Calculated properties

PBEsol run on Co [Fm-3m, No. 225], free-standing [111] nanowire (d = 0.47 nm), 10-atom repeat unit, axial transport at 300 K (remark: not checked against measurements; partly reconstructed from the ideal cut; a lower magnetic state may have been missed) finished: ballistic conductance G_b = 2.66 G₀, ballistic conductance normalised to cross-sectional area = 1.19 ×10¹⁵ S/m², (G_bal/A)/(G_bal/A)_bulk = 0.728, conductivity normalised by its bulk value at the same constant τ = 0.950, relative contribution of the majority spin channel to the total ballistic conductance = 56 %